Calculated properties

When a (100)-oriented surface of Ca₂CdSbBi [Cmc2₁, orthorhombic] (thickness t = 9.3 Å) is calculated with HISS, the electron affinity χ is 3.44 eV.